DFT results

Q: What does DFT (r2SCAN) give for PdTl2Br4Cl2 (I4/mmm) (remark: doubtful: the cell and its end members may not have kept one structure)?
A: The energy of mixing from PdTl2Cl6 and PdTl2Br6 in the Fm-3m structure is 1.557 meV/atom.